First-principles data

compound; space group; method; remark; result
Hf4Mn2Fe3Co3; R-3m; MACE-MPA-0 (machine-learned potential); without LO-TO splitting; highest optical phonon frequency at Γ 308 cm-1
Au5PS4Cl2; Cm; GGA-PBEsol; doubtful; orientationally averaged effective hole mass (harmonic average) 1.077 m0